Simulation summary

GGA-PBEsol gives the band of the C-H stretch of CH3 bonded to N (the higher in wavenumber of 2 such; 2 modes per cell) at the reacting site before the step NMe2* → NMe* + CH3* (earlier: NMe2 is adsorbed alone) on Ru(0001) with no preadsorbed species (cell area 1.0 nm²) (remark: not checked against measurements) a per-cell infrared absorption intensity for light polarized normal to the surface of 37 km/mol. HSE06 ΔSCF on r²SCAN+rVV10 geometries predicts that a C atom (bonded to 3 H and N; C-N 1.45 Å; one of 3 alike) of intact adsorbed Hf(NEtMe)4 on amorphous SiO2 surface at a coverage of 4.1 F atoms per nm² (coverage = 0.69/nm2) (remark: not checked against measurements; one small patch, and a learned potential made the glass; the surface is metastable, as it has a lower form) has a C 1s core-level shift (CLS) vs. C bonded to 3 H and N in gas-phase TEMAH, averaged over 4 such atoms of 0.54 eV. rev-vdW-DF2 gives the reaction AlH(CH3)2* → AlH(CH3)* + CH3* on Al-terminated RuAl(100) precovered with 11.2 CO per nm² (1.07 nm² cell) (remark: the layer rearranges into a higher form than its reference, and a lower one may exist; the barrier may be too low, as DFT didn't follow the whole path) an Al–C distance in the transition state, breaking bond of 3.16 Å, a rigid-slab imaginary frequency at the first-order saddle point, given as a positive number of 57 1/cm, a q_Bader(ads) at the TS of 0.90 e and a ZPVE correction to the forward barrier height of 0.01 eV. HSE06 hybrid DFT gives interstitial C near the interface of HfO2/SiO2 on Si(001) (model 2) (0.1 Å into the amorphous SiO2 from interface 3, the second interface of SiO2 with HfO2, bonded to 2 O + 1 Si at charge +2, bonded to 1 Hf + 1 O + 1 Si at charge -1) (remark: one site in one model; shallow levels aren't counted; includes a wider rearrangement of the stack) a ground-state charge state in the p-type limit (E_F at the Si VBM) of 2 e and a charge state of lowest formation energy at the Si conduction band minimum of -1 e.